First-principles data

| Formula | Space group | System | Functional | Remark | Result |
|---|---|---|---|---|---|
| Fe3Si | #225 | treated as non-magnetic | GGA-PBEsol | - | mean density of states in a window of roughly ±0.4 eV centred on EF 2.261 states/eV per atom; energy relative to the ferromagnetically initialized state 307.6 meV per Fe atom |
| In4Al2N3Sb3 | P3m1 | on the lattice of In4Al2N3As3 | WC | - | mean density of states in a window of roughly ±0.4 eV centred on EF 0.240 states/eV per atom |
| MnCr6Ga6 | Immm | - | GGA-PBEsol | - | mean density of states in a window of roughly ±0.4 eV centred on EF 0.749 states/eV per atom; spin polarization ratio near the Fermi energy 12.26 %; largest local spin magnetic moment μ_spin 3.461 Bohr magnetons |
| Sn5Ge10C | P3m1 | - | r²SCAN | - | mean density of states in a window of roughly ±0.4 eV centred on EF 0.134 states/eV per atom |
| W2TiMoTe8 | #156 | ε_[1-100] = +1.6%, uniaxial | DFT-LDA | - | mean density of states in a window of roughly ±0.4 eV centred on EF 0.281 states/eV per atom |
| CoPd3Pt3 | R3m | spins alternating (0001) planes | r²SCAN | - | mean density of states in a window of roughly ±0.4 eV centred on EF 1.226 states/eV per atom; largest local spin magnetic moment μ_spin 2.191 Bohr magnetons |
| FeB-type MnB | Pnma | - | DFT-LDA | - | mean density of states in a window of roughly ±0.4 eV centred on EF 0.684 states/eV per atom |
| Zn4BiAs2 | #1 | - | BEEF-vdW | - | mean density of states in a window of roughly ±0.4 eV centred on EF 0.251 states/eV per atom |
| Mn2CrGa3 | #123 | - | r²SCAN | not the ground state | mean density of states in a window of roughly ±0.4 eV centred on EF 0.499 states/eV per atom; spin polarization ratio near the Fermi energy 7.96 %; largest local spin magnetic moment μ_spin 3.536 Bohr magnetons |
| Zr2NbReS8 | Imm2 | - | r²SCAN+D3(BJ) | - | mean density of states in a window of roughly ±0.4 eV centred on EF 0.303 states/eV per atom |
| ordered In0.5Ga1.5Al2NAs3 | #8 | in the InGa3Al4N2P6 lattice | r²SCAN | - | mean density of states in a window of roughly ±0.4 eV centred on EF 0.063 states/eV per atom |
| TaMoRh2 | #123 | at p = 5 GPa | GGA-PBEsol | - | mean density of states in a window of roughly ±0.4 eV centred on EF 0.694 states/eV per atom |
| Sc7Ni2Te2 | Imm2 | +1.5% uniaxial strain along [100] | HSE | - | mean density of states in a window of roughly ±0.4 eV centred on EF 0.595 states/eV per atom; strain energy per atom 1.593 meV/atom; uniaxial stress (tension positive) 1.547 GPa |
| ordered ZrS1.25Te0.75 | #6 | in the Pt4S5Te3 lattice | r²SCAN+rVV10 | doubtful: a control may not isolate what it is meant to, or may not be quite as described | mean density of states in a window of roughly ±0.4 eV centred on EF 0.199 states/eV per atom |
| Mo4CrW5Co2 | #12 | - | mBEEF | - | mean density of states in a window of roughly ±0.4 eV centred on EF 1.171 states/eV per atom |
| YNbSe4 | #15 | +0.75% (100) biaxial strain | GGA-PBEsol | - | mean density of states in a window of roughly ±0.4 eV centred on EF 0.167 states/eV per atom; strain energy per atom 0.836 meV/atom; mean in-plane stress σ∥ (positive = tensile) 0.852 GPa |